Calculated properties

[r2SCAN] tetragonal WBe12 [I4/mmm], (210) slab: surface energy per unit area = 2.57 J m-2
[r2SCAN+rVV10] Cs3YBi2 [Ibam]: theoretical band gap Eg = 0.78 eV
[VASP (PBEsol)] zinc-doped GaP with a dopant concentration of 10^18.3 cm⁻³, annealed at 625 °C after growth at 800 °C, an anion share of 0.9 and a hydrogen partial pressure of 10^−1.5 bar: log₁₀ of the hole density in cm⁻³ = 18.19, acceptor energy level = 0.0404 eV, supersaturation expressed as a chemical potential difference = -0.590 eV
[r2SCAN] triclinic NaSi3BO8 [P-1]: ρ = 2.78 g/cm3, energy relative to the most stable decomposition products = 0 meV/atom, cohesive energy = 6.25 eV atom⁻¹ [experiment: density 2.77 g/cm³ (reedmergnerite, from X-ray cell)]
[HSE06 with charge correction, and PBE+U band edges corrected to HSE06] impurity atom of strontium in the GaN lattice: defect level position above Ev = 1.083 eV
[PET-MAD corrected by r2SCAN+rVV10, by classical dynamics] rhombohedral Ba3Ag4S5 [R-3m] (remark: an upper limit): logarithm of the silver tracer diffusion coefficient D* (or its upper limit) in the pristine crystal at 600 K = -6.37 log₁₀ of cm²/s, log₁₀ of the MD-simulated 600 K Ag ionic conductivity σ (defect-free lattice, DFT-corrected machine-learning potential, may be an upper limit) = -1.43 S/cm
[r2SCAN] orthorhombic Fe3CdAlB3 [Cmcm] (remark: the magnetic order is undecided): magnetic moment per atom = 0.00 μ_B/atom
[HSE06 multiphonon and radiative capture in SRH statistics] Ca incorporated in a 10-nanometer Ga18In18N36 film: log10 of the nonradiative SRH lifetime = -6.64 s